DFT results

1. orthorhombic CaInAlS$_{4}$ in Cmcm: DFT-r2SCAN (remark: without LO-TO splitting) top optical phonon 467 cm⁻¹
2. PON in I212121, at 600 K: DFT-r2SCAN lattice thermal conductivity (a) 24 W/(m K), lattice thermal conductivity (b) 28 W/(m K), lattice thermal conductivity (c) 22 W/(m K)
3. monoclinic MgZnSe$_{2}$ in Cm: r2SCAN+rVV10 highest mode slope 7.2 cm-1/GPa, highest mode Gruneisen parameter 1.37, least Gruneisen parameter of modes from 50 cm-1 -1.9, bulk modulus 59 GPa
4. orthorhombic SrCaZnAsP in Cmc2$_{1}$, at 300 K: DFT-r2SCAN frequency below which heat is carried (50%) 50 cm-1, frequency below which heat is carried (90%) 147 cm-1
5. trigonal Mo$_{2}$Se$_{3}$S in P3m1: r2SCAN+rVV10 mean on site force constant (Mo) 368 N/m, mean on site force constant (Se) 193 N/m, mean on site force constant (S) 192 N/m
6. monoclinic Sr$_{3}$Zn$_{2}$P$_{4}$ in C2/m: DFT-r2SCAN energy of formation -1.02 eV per atom
7. trigonal AgIn(BF$_{4}$)$_{2}$ in P$\bar{3}$: DFT-r2SCAN (remark: has imaginary modes) most imaginary phonon frequency -25 cm-1, highest phonon frequency 1124 cm-1, highest longitudinal phonon frequency at gamma 1123 cm-1
8. monoclinic NaSr$_{2}$AlP$_{3}$ in C2/m: DFT-r2SCAN mean on site force constant (Na) 38 N/m, mean on site force constant (Sr) 72 N/m, mean on site force constant (Al) 159 N/m, mean on site force constant (P) 116 N/m
9. orthorhombic Cu$_{2}$HgSiSe$_{2}$S$_{2}$ in Fmm2: DFT-r2SCAN elastic constant (C11) 108 GPa, elastic constant (C12) 37.3 GPa, elastic constant (C13) 61.2 GPa, elastic constant (C22) 134 GPa, elastic constant (C23) 58.4 GPa, elastic constant (C33) 90.3 GPa
10. rhombohedral SrNi(SO$_{4}$)$_{2}$ in R$\bar{3}$, at 600 K: r2SCAN+U lattice thermal conductivity (a) 1.6 W/(m K), lattice thermal conductivity (b) 1.6 W/(m K), lattice thermal conductivity (c) 1.1 W/(m K)
11. monoclinic Tl$_{2}$PbZrS$_{4}$ in C2/c: r2SCAN+rVV10 nearest neighbours (Zr–S) 2.54 Å, nearest neighbours (Pb–S) 2.92 Å, nearest neighbours (Tl–S) 3.04 Å
12. BaGeO3 in P212121, electrons: HSE06 + spin-orbit coupling Seebeck coefficient at 600 K (doping 1e+18 per cm³) -472 μV/K, Seebeck coefficient at 600 K (doping 1e+19 per cm³) -277 μV/K, Seebeck coefficient at 600 K (doping 1e+20 per cm³) -110 μV/K